* reduced-density amorphous InGaZnO4 (ρ = 5.53 g cm⁻³), O atom (bonded to 2 In, 1 Ga and 1 Zn at 1.87 to 2.41 Å), quenched, defect-free, sample ID 4: HSE06 on r²SCAN geometries (remark: such values missed their lab check; a learned potential made the glass) ¹⁷O C_Q -2.39 MHz
* decomposition of chemisorbed or physisorbed SiFI3 to surface-bound SiFI2 and I on Co/Si-terminated CoSi(100): RPBE//rev-vdW-DF2 (remark: the barrier may be too low, as DFT didn't follow the whole path) Ea from the adsorbed reactant 0.06 eV, transition-state energy referenced to the vapour-phase reactant -1.17 eV
* a-SiO2 with a free-OH surface coverage of 1.4 groups/nm², etch step (*O)SiF3 + HF(g) + H2O(g) → *OH + H2O(g) + SiF4(g) (HF breaking the last Si-O back bond, with H2O as the proton's relay; once the site has reacted with 2 HF), Si center with bond distances of 1.56, 1.57 and 1.58 Å to F and 1.59 Å to O before reaction, 1.59 Å bond cleaved, 1.45 nm² simulation cell: r²SCAN+rVV10 (remark: one patch of a glass that a learned potential made; one site of one small amorphous model; the saddle covers only a later part of the step; the surface is metastable, as it has a lower form; charges from the smooth valence density) atoms-in-molecules charge on the reacting silicon atom in the transition structure 3.29 e, atoms-in-molecules charge on the reacting fluorine atom in the transition structure -0.84 e
* clean W(110) surface, full inhibitor layer of p-toluidine (bound by toluidine → C7H8N* + ½ H2), grafting density 2.0 molecules/nm², 1.48 nm² simulation cell: r²SCAN+rVV10 (remark: this method missed its lab check on layers' densities and losses) average ΔE of reaction per molecule -3.04 eV, reaction energy of re-inserting the least stable molecule into the layer -2.05 eV